Simulation summary

Formula; Symmetry; Theory; Spectral extent of optical hyperbolicity [eV]; Average interband ε₂ between 800 and 2500 nm
La2Pd4Ga3Sn intermetallic; P-4m2; r²SCAN; 0.00; 44
Ag2GaAl6 intermetallic; Immm; r²SCAN; 0.00; 66
Nb2V5W4; P-1; r²SCAN; 0.00; 41
CaMg3Ni2 intermetallic; P6/mmm; r²SCAN; 0.00; 25
CuIn2Se3S; P1; r²SCAN+rVV10; 0.00; 4.8
Ca2Pd3Sn2 intermetallic; C2/m; r²SCAN; 0.00; 35
Ta2NbAu intermetallic; P4/mmm; r²SCAN; 0.00; 45
Mg2AuGa2 intermetallic; C2/m; r²SCAN; 0.00; 42
La3Ni7Ga4 intermetallic; C2/m; r²SCAN; 0.00; 44
Ca3Rh2In3 intermetallic; P-62m; r²SCAN; 0.00; 24
CaNi4Cu8 intermetallic; I4/mmm; r²SCAN; 0.00; 42
TiNbV intermetallic; P4/nmm; r²SCAN; 0.00; 58